First-principles data

With transition-state theory on optB88-vdW//r²SCAN+rVV10 (no better than guessing on published processes), we obtain for the initial uptake of RuO4 after the inhibitor N,N-dimethylaniline (100 Pa; a layer with a one-molecule gap in each cell wherever it stays) on bare Ru(0001) versus methylated amorphous SiO2 (a model of SiOCH), with 2.8 Si-CH3 and 1.4 OH per nm² (precursor at 10 Pa) (remark: r2SCAN+rVV10 missed its lab check on sticking probabilities; first steps on ideal surfaces, not a film's selectivity; one patch of a glass that a learned potential made; the slab may have a lower form; this approach missed its lab check on selectivity; uptake on Ru(0001) may be too high; uptake on SiOCH may be too low) a log10(R_Ru(0001)/R_SiOCH) for uptake at 150 °C of 12.0, a log10(R_Ru(0001)/R_SiOCH) for uptake at 250 °C of 10.5 and a log10(R_Ru(0001)/R_SiOCH) for uptake at 350 °C of 9.5.